Simulation summary

| Formula | Symmetry | System | Functional | Remark | Result | experiment |
|---|---|---|---|---|---|---|
| Mg$_{2}$HgTe$_{3}$ | Cc, no. 9 | - | NEVPT2 | - | position of the ⁴A_2(⁴F) → ⁴T_1(⁴F) band of Co²⁺ 0.645 eV; Co²⁺ ⁴A_2 → ⁴T_1(P) transition energy 2.24 eV | - |
| A15 niobium-germanium | - | single iron impurity atom | r²SCAN | - | solution enthalpy ΔH$_{sol}$ of iron -0.18 eV; solution energy of Fe at the solubility limit -0.12 eV; ΔV per Fe atom -1.9 Å^3 | - |
| rhombohedral perovskite LaNiO$_{3}$ | - | - | r²SCAN | - | enthalpy of formation -2.49 eV atom⁻¹ | - |
| Ag$_{2}$HgSiSe$_{4}$ | I-42m, no. 121 | - | r²SCAN+rVV10 | - | elongation ratio of the Wulff shape 1; Wulff shape flatness 1.117; Wulff-averaged surface energy 0.38 J/m^2; formation energy ΔE$_{f}$ for a 5 nm crystallite -0.209 eV atom⁻¹; particle sphericity from the Wulff construction 0.91 | - |
| wolframite-type magnesium tungstate | - | - | r²SCAN | - | energy of the self-trapped electron level below the conduction band edge 1.25 eV; E$_{ST}$ (electron) 0.39 eV; self-trapping energy E$_{ST}$ of an electron polaron on a metal or metalloid atom 0.39 eV | - |
| Ce$_{2}$Ru$_{3}$Ir$_{3}$B$_{4}$ | P2/m, no. 10 | - | r²SCAN | - | atomic volume 13.3 Å³/atom | - |
| Sr$_{3}$Ta$_{2}$O$_{8}$ | C2/c, no. 15 | (110) facet | r²SCAN | - | γ$_{surf}$ 0.61 J/m^2 | - |
| Y$_{2}$Zn$_{3}$ | Immm, no. 71 | (103) facet | r²SCAN | - | γ$_{surf}$ 1.22 J/m^2 | - |
| BaAg$_{3}$Te$_{3}$ | P6$_{3}$/m, no. 176 | - | r²SCAN+rVV10 | - | atomic volume 32.5 Å³/atom | - |
| Y4SeS2 | R-3m | (10-14) surface | r²SCAN | - | γ$_{surf}$ 0.93 J/m^2 | - |
| KNaPrNbO$_{5}$ | P4/nmm, no. 129 | - | r²SCAN | - | volumetric mass density 4.55 g cm⁻³; decomposition energy (negative if stable) -22 meV per atom | - |
| LaNiGa | Pnma, no. 62 | - | r²SCAN | - | rigidity modulus 27 GPa; Young's modulus of elasticity 73 GPa | - |
| In$_{24}$CrSi$_{23}$O$_{72}$ | C2, no. 5 | - | r²SCAN | - | enthalpy of formation -2.35 eV atom⁻¹ | - |
| fcc aluminum | - | - | r²SCAN+rVV10 | - | calculated band gap 0.00 eV | band gap 0 eV (a metal, no gap) |
| Ba7PbW16O48 | C2/m | - | GGA-PBEsol | - | atomic volume 14.8 Å³/atom | - |
| Nb$_{6}$AuIn | Pm-3, no. 200 | - | r²SCAN | - | compression modulus 178 GPa | - |
| Ba$_{2}$LuAuO$_{4}$ | P4/mmm, no. 123 | (110) facet | r²SCAN | may be polar | γ$_{surf}$ 1.59 J/m^2 | - |
| ZnAl$_{2}$GeN$_{4}$ | I-42m, no. 121 | silver interstitial | a hydrogen-like model (on r²SCAN's band mass) | a hydrogen-like estimate | position of the defect's donor level below E$_{CBM}$ 0.05 eV | - |
| CrIr7 | Fm-3m | (111) surface, slab: large | RPBE | - | ΔE_H (RPBE) -0.489 eV | - |
| AgPd2F5 | C2/m | - | r²SCAN | - | atomic volume 14.3 Å³/atom | - |
| Rb$_{2}$HfSi$_{3}$O$_{9}$ | P6$_{3}$/m, no. 176 | - | G0W0@r²SCAN | - | calculated QP gap at the G0W0 level 8.09 eV | - |
| Fe3Se4S2 | Pm | - | r²SCAN | - | volumetric mass density 6.52 g cm⁻³; decomposition energy (negative if stable) 47 meV per atom; energy of cohesion 3.68 eV atom⁻¹ | - |
| perovskite calcium zirconium sulfide | Pnma, no. 62 | - | r²SCAN+rVV10 | - | calculated band gap 1.54 eV | - |
| HfMoN | P4/nmm, no. 129 | - | r²SCAN, at 300 K with vibrations | - | equilibrium volume at room temperature (r2SCAN + phonons) 13.24 Å³/atom | - |